Calculated properties

Q: What does optB88-vdW//rev-vdW-DF2 give for CH2OH adsorbed on Ru(10-15) in the presence of 1.8 preadsorbed ethylbenzene molecules per nm² (1.69 nm² cell, PhEt: ethylbenzene) (remark: the same calculation in rev-vdW-DF2 missed its lab check on clean surfaces)?
A: The formation energy taking CH4(g), H2O(g) and H2(g) as reference states is 0.80 eV.

Task: estimate the RPBE//rev-vdW-DF2 result for Ta(C2H5)(CH3)3Cl* + H* → Ta(CH3)3Cl* + C2H6* on Al-terminated Al3Ta(110) (remark: this method puts whole depositions too far uphill).
Answer: reaction energy with each species adsorbed separately -1.97 eV

Task: estimate the LAK on r2SCAN geometries result for an O atom (neighbours Ga at 1.81 Å (which has 3 O), Zn at 1.91 Å (4 O), In at 2.08 Å (5 O); 3.01 Å from the defect) at an O vacancy (charge +1; the missing O was bonded to 1 In and 2 Ga; nearest metals In at 1.8 Å, Ga at 1.8 Å, Ga at 2.8 Å, Ga at 3.2 Å and Zn at 3.6 Å) in underdense amorphous InGaZnO4 of density 4.75 g/cm³ (remark: not checked against measurements; a learned potential made the glass; this form is never the stable one in HSE06).
Answer: isotropic component of the ¹⁷O hyperfine tensor -41.2 MHz, smallest-magnitude principal component of the oxygen-17 hyperfine interaction -31.1 MHz, ¹⁷O HFC tensor principal value of intermediate magnitude -31.5 MHz and ¹⁷O HFC tensor principal value of greatest magnitude -61.2 MHz

Task: estimate the RPBE result for the Σ13 (510)[001] symmetric tilt grain boundary in C11b MoSi2 (remark: not checked against measurements).
Answer: work of separation 3.40 J/m2

Task: estimate the rev-vdW-DF2 result for *CO2 → *CO + *O on Ir(111) predosed with carbon to 3.9 atoms nm⁻² (supercell area of 1.03 nm²) (remark: not checked against measurements; the search may have missed a lower arrangement of the layer).
Answer: reaction energy with each species adsorbed separately -0.18 eV

Task: estimate the r²SCAN result for TiN (Fm-3m) (in tension along [110], other stresses relaxed).
Answer: lowest phonon frequency at 10% tensile strain (small-supercell wavevectors, translational modes excluded, negative if imaginary) 1.51 THz and lowest phonon frequency at 12.5% tensile strain (small-supercell wavevectors, translational modes excluded, negative if imaginary) -0.18 THz

Task: estimate the DD-RSH-CAM result for a sodium dopant on a cadmium site (Na_Cd) in zincblende CdS (remark: this method missed its lab check).
Answer: most positive stable charge 1 e and lowest stable charge state -1 e

Task: estimate the PBEsol ΔSCF on r2SCAN+rVV10 geometries result for an N atom (in C4H12NSi; bonded to 2 C and Si; accepting an H bond from O) of the adsorbed product of the step O-H* + SiMe2(NMe2)2 → O-SiMe2(NMe2)* + HNMe2 on amorphous SiO2 with 4.1 OH per nm² (coverage 0.69 per nm²) (remark: not checked against measurements; one small patch, and a learned potential made the glass; the surface is metastable, as it has a lower form; the product may have lower forms).
Answer: N 1s core-level binding energy minus that of N bonded to 2 C and one Si in SiMe2(NMe2)2(g) 0.94 eV

Q: What does scalar-relativistic LDA give for the isolated neutral Be–Tc diatomic system (energies in the center-of-mass system, classical scattering by the repulsive branch of the lowest state identified) (remark: not checked against measurements)?
A: The momentum-transfer cross section at 100 eV is 2.13 Å², the momentum-transfer cross section at 300 eV is 1.18 Å², the momentum-transfer cross section at 1000 eV is 0.531 Å² and the momentum-transfer cross section at 3000 eV is 0.219 Å².

Task: estimate the DD-PBE0 result for H_i in a-Ga-Zn-O (Ga:Zn = 2:1) (avg. over sites) (remark: a learned potential made the glass; not checked against measurements; in r2SCAN it would probably ionise first at some sites).
Answer: smallest activation energy for an elementary H jump between metal cations, charge state -1 0.86 eV

Task: estimate the transition-state theory with Eckart tunneling on ωB97M-V//ωB97X-D3(BJ) result for the gas-phase conversion of Al(CH3)3 to Al(CH3O)(CH3)2 via protonolysis by CH3OH with release of CH4 (remark: this method missed its lab check on rates; overstated, as the saddle lies below the reactants).
Answer: decadic logarithm of the fraction of reactive collisions in the infinite-pressure limit at 100 °C -2.4, decadic logarithm of the fraction of reactive collisions in the infinite-pressure limit at 200 °C -2.9, decadic logarithm of the fraction of reactive collisions in the infinite-pressure limit at 300 °C -3.2 and decadic logarithm of the fraction of reactive collisions in the infinite-pressure limit at 400 °C -3.3

Q: What does RPBE+D4 give for the coincidence interface of Ir(111) with two sheets of graphene (matched at 13:16 surface cells, rotated by 13.9°, graphene strained by -0.5% and -0.5%) (remark: not checked against measurements; an idealized interface; its dispersion energy is unsure; its electronic or magnetic state is unsure)?
A: The work of separation on the Ir side of the interface, with the Ir interfacial layer left behind is 7.27 J/m2.

Task: estimate the r2SCAN+rVV10 result for a surface O atom (bonded to 3 Al; 2.4 Å below the surface's top heavy atom; one of 14 alike) of fluorinated α-Al2O3(0001), with 5.1 terminal F and 5.1 bridging F per nm².
Answer: shortest O–Al bond length 1.75 Å and largest bonded O–Al distance 1.89 Å

Q: What does r²SCAN give for an O atom (bonded to 2 In, 1 Ga and 1 Zn; to 2 In and 1 Ga without the defect; 3.61 Å from the defect) at interstitial H (charge -1; as a hydroxyl; nearest metals In at 2.3 Å, In at 2.5 Å, Zn at 2.5 Å, In at 2.6 Å and In at 2.8 Å) in amorphous indium gallium zinc oxide with an atomic ratio of In:Ga:Zn = 4:2:3 (remark: not checked against measurements; a learned potential made the glass; metals trap two of the electrons, and in HSE06 such forms are almost never as stable as charge +1; without the cell's charged background, about 0.2 eV higher per unit of positive charge; with the core hole its sign may differ)?
A: The O 1s XPS binding energy shift (initial-state approximation) referenced to the mean of all O sites in the defect-free film is -0.13 eV and the O 1s binding energy shift in the initial-state approximation, relative to the same atom without the defect is -0.04 eV.

Q: What does r2SCAN on HSE06 geometries give for interstitial Fe in diamond cubic Si (Fd-3m) (charge +1, spin 3/2, about C3v symmetry, nucleus: Si with 4 Si at 2.35 to 2.36 Å, 4.53 Å from the atom with the most spin, mean of 3 alike)?
A: The integrated spin magnetization in the atom's Voronoi volume is 0.005 electrons.

Q: What does RPBE//rev-vdW-DF2 give for the reaction of adsorbed cyclo[CCH2CH2CHCHCHCH2CH] with adsorbed O to adsorbed cyclo[CCCH2CH2CHCHCHCH2] and OH on Rh(211)?
A: The barrier height from the separately adsorbed reactants is 1.21 eV.

Task: estimate the RPBE on rescaled PBEsol geometries result for a (335) slab of NiSi2 (structure: fluorite (C1), reconstruction: none, vicinal to: (111), terrace termination: full Si-Ni-Si layer, edge termination: second lowest in PBEsol energy at mid-range μ, least coordinated atom: Si (CN 5), Si surplus over bulk and terraces: 1 per period) (remark: not checked against measurements).
Answer: vacuum work function 4.5 eV

Task: estimate the ωB97M-V//ωB97X-D3(BJ) result for the gas-phase reaction MoOCl4 + Si(NH2)(OSiH3)3 → MoO(NH2)Cl3 + SiCl(OSiH3)3 (second reactant: a molecular model of an amino group on oxide; surface modeled: silicon oxynitride) (remark: not checked against measurements).
Answer: enthalpy change of the reaction at 298 K -16.3 kJ mol⁻¹, ΔG of reaction at 100 °C and 1 bar -26.2 kJ mol⁻¹, ΔG of reaction at 200 °C and 1 bar -28.0 kJ mol⁻¹, ΔG of reaction at 300 °C and 1 bar -29.7 kJ mol⁻¹ and ΔG of reaction at 400 °C and 1 bar -31.2 kJ mol⁻¹

Q: What does rev-vdW-DF2//r2SCAN+rVV10 give for the reaction PH3(g) → PH2* + H* (dissociative adsorption) at the two atoms of one dimer (bare Si and bare Si) on clean Si(001)-2×1 having a lone antimony atom in the subsurface position just under the site (2.36 nm² supercell) (remark: not checked against measurements)?
A: The adsorption energy before reaction (negative if bound) is -1.09 eV and the energy change on going from the separated reactants to the product is -1.92 eV.

Q: What does r²SCAN give for tetragonal (P42/nmc) HfO2 with Y on 3.12% of the cation sites, Gd on 3.12% of the cation sites and compensating vacancies on 1.56% of the O sites (stress-free, one quasi-random Hf30YGdO63 cell) (remark: not checked against measurements; the tetragonal cell has distorted in this method)?
A: The min(a_pc, b_pc, c_pc) is 5.082 Å, the b_pc (a_pc ≤ b_pc ≤ c_pc) is 5.105 Å and the long-axis lattice parameter of the pseudocubic cell is 5.191 Å.

Q: What does ωB97X-D3(BJ) give for gaseous PH2(SH)⁺ (doublet, cation of: (sulfanyl)phosphine)?
A: The Hirshfeld charge on P is 0.42 e, the Hirshfeld charge per terminal H on the central P atom is 0.10 e, the Hirshfeld charge of the sulfanyl group is 0.38 e, the Hirshfeld spin population on the P atom is 0.55, the Hirshfeld atomic spin population of each lone hydrogen atom on the central phosphorus is 0.05 and the Hirshfeld spin population on the sulfanyl ligand is 0.37.

Q: What does r2SCAN ΔSCF on r2SCAN+rVV10 geometries give for a Cl atom (bonded to 3 W of the surface) of reacted SiMe3Cl (split into C3H9Si (on W) and Cl (on W)) on W(110) (clean surface) (surface concentration Γ = 0.88 nm⁻²) (remark: its lab check passed, but had no case like this; other products may be lower)?
A: The Fermi-referenced Cl 2p3/2 XPS binding energy calibrated to a single measured peak is 199.62 eV.

Task: estimate the r2SCAN+rVV10 result for a freestanding ZrO2 membrane with (100) faces and 6 cation layers, derived from the polar oIII polymorph (Pca2_1) (polar axis: c, adsorbed NH3: 1 per face, cell area: 26 Å²) (remark: not checked against measurements; sensitive to the arrangement of H).
Answer: absolute vacuum-level difference between the two surfaces 0.00 eV and ionisation potential shift relative to the clean slab (measured from the bulk valence band maximum, averaged over the two faces) -1.09 eV

Task: estimate the HSE06 on r2SCAN geometries result for an O atom (bonded to 2 In and 1 Zn; 3.80 Å from the defect) at an O vacancy (charge +2; the missing O was bonded to 2 In and 2 Zn; nearest metals Zn at 1.8 Å, Zn at 2.1 Å, In at 2.3 Å, In at 2.7 Å and Ga at 3.3 Å) in amorphous In-Ga-Zn oxide (In:Ga:Zn = 2:1:1) (remark: such values missed their lab check; a learned potential made the glass; includes a lasting rearrangement of the glass; the sign means little, as η is near 1).
Answer: ¹⁷O quadrupole coupling C_Q (eQV_zz/h) -1.77 MHz

Q: What does rev-vdW-DF2 give for CH3CH(CH3)NCH2 adsorbed on Al/Ni-terminated NiAl(110)?
A: The ΔE_ZPE,ads is 0.03 eV, the adsorbate net charge from Bader charge analysis is -1.11 e, the work function change upon adsorption at one adsorbate per 0.94 nm² is -0.65 eV and the largest harmonic frequency of the adsorbed species is 3012 cm^-1.

Q: What does r2SCAN ΔSCF on r2SCAN+rVV10 geometries give for a surface Mo atom (bonded to 10 Mo, and to 3 C of the adsorbate; 0.1 Å above the adsorbate-free surface's top heavy atom) beside reacted PhSH (split into C6H5S (on Mo) and H (on Mo)) on Mo(110) (clean surface) (surface concentration Γ = 0.89 nm⁻²) (remark: its lab check passed, but had no case like this; other products may be lower)?
A: The Fermi-referenced Mo 3d5/2 XPS binding energy calibrated to a single measured peak is 227.81 eV, the Mo 3d5/2 binding energy shift relative to the substrate peak is -0.09 eV, the initial-state contribution to the Mo 3d5/2 core-level shift relative to the substrate peak is 0.01 eV and the final-state term of ΔE_B(Mo 3d5/2) relative to the substrate peak is -0.10 eV.

Task: estimate the HSE06+rVV10 on r2SCAN+rVV10 geometries result for one Zr atom on free-standing pristine hexagonal bilayer SiO2 (remark: not checked against measurements; a trap on the path costs more to leave; assumes that the spin changes freely).
Answer: energy barrier for passing through the monolayer from the landing site 1.00 eV

Q: What does HSE06+rVV10 on r2SCAN+rVV10 geometries give for one Ca atom on a free-standing pristine PtSe2 monolayer with the octahedral 1T structure (remark: the same calculation in r2SCAN+rVV10 missed its lab check)?
A: The −ΔE_ads at the most stable site, relative to the free atom is 2.69 eV.

Q: What does HSE give for a chromium dopant on an aluminum site (Cr_Al) in cubic AlP (remark: this method missed its lab check on levels)?
A: The zero-phonon energy for hole capture at a centre of charge -1 is 1.39 eV, the relaxation energy for hole capture in charge state -1 is 0.22 eV, the mean phonon energy E_ph for capture of a hole by the -1 charge state is 43 meV, the lower bound to the Huang-Rhys S factor for hole capture at a centre in charge state -1 is 5.2, the classical energy barrier for hole capture by multiphonon emission at charge -1 is 1.52 eV and the PL peak position for radiative hole capture by the -1 charge state is 1.17 eV.

Q: What does ωB97X-D3(BJ) give for gaseous SiH3(iPr-amd) (name: (N,N'-diisopropylacetamidinato)silane)?
A: The smallest H–Si–N bond angle is 83 deg, the maximum H–Si–N valence angle is 162 deg and the N–Si–N interatomic angle is 59 deg.

Task: estimate the optB88-vdW//rev-vdW-DF2 result for the reaction Co(iPr-dad)2(g) + 2/3 Si3H8(g) → CoSi2(s) + 8/3 CH3CCH(g) + 2 CH3CN(g) + C2H4(g) + 2 HCN(g) + 22/3 H2(g) (iPr-dad: 1,4-diisopropyl-1,4-diazabutadiene) (remark: this method missed its lab check, putting depositions too far uphill).
Answer: reaction energy from total electronic energies 10.60 eV, free energy change of the reaction at 200 °C, 1 bar of each gas -0.44 eV, free energy change of the reaction at 300 °C, 1 bar of each gas -2.37 eV and free energy change of the reaction at 400 °C, 1 bar of each gas -4.31 eV

Task: estimate the r2SCAN+rVV10 result for a freestanding polar orthorhombic (Pmn2_1) HfO2 (110) slab with 4 cation layers (indexing cell: 3.4 × 5.1 × 3.8 Å, adsorbates: none) (remark: the same calculation in HSE06 missed its lab check; the k-mesh can miss a band edge).
Answer: ionization energy from the bulk VBM averaged over both surfaces 7.17 eV